crystal	system	functional	remark	d_Si-Si [Å]	length of the shortest silicon–germanium bond [Å]	largest bond length d(Si–Ge) [Å]	surface–adsorbate Si–O bond length [Å]
Si0.5Ge0.5(100)-(2×1), with one Cl on each dimer atom	surface Si atom (bonded to Si and 2 Ge, and to O of the adsorbate; 2.7 Å below the adsorbate-free surface's top heavy atom) beside intact adsorbed O2, coverage 0.82 per nm²	r2SCAN+rVV10	one random arrangement of the alloy; at best metastable, as a reacted form is lower; a bond of the surface opens	2.38	2.39	2.42	1.76